1. P2 S6 Tb7 (Fm-3m, no. 225): DFT-r2SCAN shear elastic modulus 57 GPa, E 139 GPa
2. SbSe (Cmce): r2SCAN+rVV10 shear elastic modulus 17 GPa, E 43 GPa
3. Ge1 Se2 Y3 (Immm, no. 71): DFT-r2SCAN shear elastic modulus 51 GPa, E 126 GPa
4. Ag1 Li1 S4 Sc2 (Imma, no. 74): DFT-r2SCAN shear elastic modulus 33 GPa, E 86 GPa
5. Dy1 La1 O5 S2 Ti2 (C2/m, no. 12): DFT-r2SCAN shear elastic modulus 60 GPa, E 154 GPa
6. copper gallium disulfide (Pca2_1, no. 29): DFT-r2SCAN shear elastic modulus 39 GPa, E 102 GPa
7. F5 Pd1 Tl1 (P2_12_12_1, no. 19): DFT-r2SCAN shear elastic modulus 9 GPa, E 23 GPa
8. Sn2OIF (Ama2): DFT-r2SCAN shear elastic modulus 15 GPa, E 35 GPa
9. Co1 Ga1 Te3 (P-3m1, no. 164): r2SCAN+rVV10 shear elastic modulus 19 GPa, E 48 GPa
10. Hf2CN (R-3m): DFT-r2SCAN shear elastic modulus 199 GPa, E 477 GPa
11. CdI (R-3m): r2SCAN+rVV10 shear elastic modulus 8 GPa, E 20 GPa
12. BaNiO2 (P6/mmm): r2SCAN+U shear elastic modulus 24 GPa, E 67 GPa
13. Pa1 S1 (Fm-3m, no. 225): DFT-r2SCAN shear elastic modulus 34 GPa, E 95 GPa
14. La1 Li1 Mg2 (P4_2/mmc, no. 131): DFT-r2SCAN shear elastic modulus 21 GPa, E 53 GPa
15. Cu3 Ge1 Mg2 (R-3m, no. 166): DFT-r2SCAN shear elastic modulus 63 GPa, E 158 GPa
16. O6 Pt2 V1 (P4_2/mnm, no. 136): r2SCAN+U shear elastic modulus 103 GPa, E 273 GPa